Computed values

Task: estimate the rev-vdW-DF2 result for the band of the Si-H stretch of SiH bonded to three Si (3 modes per cell) at the reacting site after the step SiH2Cl2(g) → SiHCl2* + H* (at two neighbouring top atoms (bare Si and bare Si)) on otherwise H-covered Si(111) (1.2 nm² cell) (remark: the product may have lower forms).
Answer: intensity-weighted mean harmonic frequency 2099 cm^-1